Computed values

* diffusion of the interstitial C along the coincidence interface of tetragonal MoSi2(110) with Ta-terminated WC-type TaN(0001), 4:9 surface unit cells, twist angle 0.1°, in-plane strain in TaN of 2.8% and 2.5%: r²SCAN (remark: this method missed its lab check; an idealized interface) segregation energy from the same defect in bulk MoSi2 (negative if bound) -4.11 eV
* diffusion of the Si self-interstitial along the coincidence interface of tetragonal MoSi2(110) with Si-terminated 3C-SiC(111), matched at 4:9 surface cells, rotated by 0.1°, SiC strained by -2% and -2.3%: GGA-PBEsol (remark: the same calculation in r2SCAN missed its lab check; an idealized interface) segregation energy from the same defect in bulk MoSi2 (negative if bound) -2.57 eV
* diffusion of the interstitial C along the coincidence interface of tetragonal MoSi2(110) with N-terminated TiN(111), 4:9 surface unit cells, twist angle 0.1°, in-plane strain in TiN of 0.9% and 0.6%: r²SCAN (remark: this method missed its lab check; an idealized interface; some host atoms leave their sites in the lowest form) segregation energy from the same defect in bulk MoSi2 (negative if bound) -3.61 eV
* diffusion of the Si self-interstitial along the (103)[010] symmetric tilt grain boundary in C11b MoSi2: RPBE (remark: not checked against measurements) segregation energy from the same defect in bulk MoSi2 (negative if bound) -0.28 eV
* diffusion of the Si vacancy along the coincidence interface of tetragonal MoSi2(110) with Ru(0001), domain matching at 7:19 surface unit cells, 4.2° twist, Ru carrying strains of 1.6% and 1.3%: GGA-PBEsol (remark: the same calculation in r2SCAN missed its lab check; an idealized interface) segregation energy from the same defect in bulk MoSi2 (negative if bound) -0.74 eV